Compound, Space group, Case, Method, Mean atomic volume [Å³/atom]
orthorhombic CuGaSeTe, I212121, -, HSEsol+SOC, 24
trigonal Hg3Ga3Te2SeI3, P31m, -, optB88-vdW, 33
cubic ordered Ga0.25Al0.75N, P-43m, (111)-plane biaxial strain: -1.5%, GGA-PBEsol, 10
Pd2AlSn3, Pn-3m, -, r²SCAN, 21
monoclinic SrZnAl2O5, C2, -, r²SCAN, 12
orthorhombic TaMoCo2, Cmmm, -, vdW-DF2, 14
cubic LiZrRuSb, F-43m, -, vdW-DF-cx, 17
tetragonal NbRuMo2, P4/mmm, -, GGA-PBEsol, 15
cubic Ba2OsH6, Fm-3m, -, MS1, 15
MgHg2Be3S6, Cm, -, SevenNet-0 (machine-learned potential), 19
monoclinic ordered Ba2CuAs0.5P0.5, P2/m, -, HISS, 39
hexagonal ordered RbZnAs0.5Sb0.5, P-6m2, -, WC, 31